Calculated properties

compound	case	method	remark	reaction enthalpy at 298 K [kJ/mol]
the gas-phase reaction Hdmap → CH3CHCHN(CH3)CH3 + H2O	Hdmap: 1-dimethylamino-2-propanol	rev-vdW-DF2//PBE0-D3(BJ)	not checked against measurements	34.6